GGA-PBEsol gives AlB2AsPSb (space group Cm) a Voigt–Reuss–Hill shear modulus of 70.37 GPa, a polycrystalline Young's modulus (Hill) of 171.3 GPa, a maximum zone-centre phonon frequency ω_max of the modelled cell of 687.9 cm-1, a ΔE_mix vs. P3m1 AlB2P2Sb and P3m1 AlB2As2Sb of 0.543 meV/atom, a ν_VRH of 0.217 and a Vickers hardness HV from an empirical formula of 10.62 GPa. PET-MAD-S 1.6 (machine-learned potential) gives Hg5S2Se2Te (space group R3m) a Voigt–Reuss–Hill shear modulus of 13.33 GPa, a polycrystalline Young's modulus (Hill) of 36.50 GPa, a c11 of 64.84 GPa, a c12 of 39.90 GPa, a c13 of 32.78 GPa and a c33 of 77.17 GPa.